| compound | symmetry | method | hyperbolic bandwidth [eV] | mean imaginary dielectric constant ε₂ due to interband transitions at wavelengths of 800 to 2500 nm |
|---|---|---|---|---|
| LaZr2 | Cmcm, #63 | r2SCAN meta-GGA | 0.00 | 64 |